Calculated properties

| compound | space group | functional | modulus of rigidity [GPa] | E-modulus [GPa] |
|---|---|---|---|---|
| SrCuBi | P6$_{3}$/mmc | DFT (PBEsol) | 31 | 76 |
| LiTa3O8 | P21/c | r2SCAN+rVV10 | 73 | 183 |
| Mg$_{3}$TaIr$_{4}$ | Im$\bar{3}$m | DFT (r2SCAN) | 106 | 271 |
| KLiCdO2 | C2/m | DFT (r2SCAN) | 15 | 42 |